Computed values

crystal & space group & system & method & remark & result \\
\hline
alpha-quartz SiO2 & P3221 & Se on O's site, charge +1, spin 1/2, about C1 symmetry, nucleus: O with 2 Si at 1.58 to 1.62 Å, 3.12 Å from the atom with the most spin & PBEsol on HSE06 geometries & - & isotropic ¹⁷O hyperfine coupling a -1.07 MHz; axial ¹⁷O hyperfine coupling b (A∥ = a + 2b) -5.16 MHz; quadrupole coupling eQVzz/h of ¹⁷O -4.97 MHz; net spin on the atom (in its Voronoi cell) 0.032 electrons \\
m-hafnium dioxide & - & titanium substitutional on hafnium, charge -2, spin 1, about C1 symmetry, nucleus: O with 3 Hf at 2.09 to 2.21 Å and 1 Ti at 2.26 Å, 2.26 Å from the atom with the most spin & PBEsol on HSE06 geometries & - & isotropic ¹⁷O hyperfine coupling a 1.59 MHz; axial ¹⁷O hyperfine coupling b (A∥ = a + 2b) -1.50 MHz; quadrupole coupling eQVzz/h of ¹⁷O 0.48 MHz; net spin on the atom (in its Voronoi cell) 0.040 electrons \\
alpha-aluminium oxide & - & arsenic substitutional on oxygen, charge 0, spin 1/2, about C2 symmetry, nucleus: O with 4 Al at 1.88 to 1.98 Å, 2.77 Å from the atom with the most spin, mean of 2 alike & r2SCAN on HSE06 geometries & in a test radical the isotropic part was over 25% off the all-electron value & isotropic ¹⁷O hyperfine coupling a -55.5 MHz; axial ¹⁷O hyperfine coupling b (A∥ = a + 2b) -9.69 MHz \\